According to HSE06, Ga3ZnON3 (P1) has a calculated band gap of 2.61 eV.
At the r2SCAN level, Mo3W2Si3 (Ibam) shows a calculated band gap of 0.00 eV.
According to LDA, InSnTe2 (R-3m) has a calculated band gap of 0.00 eV.
At the HSE06 level, kesterite SnZnAg2Te4 shows a calculated band gap of 0.88 eV.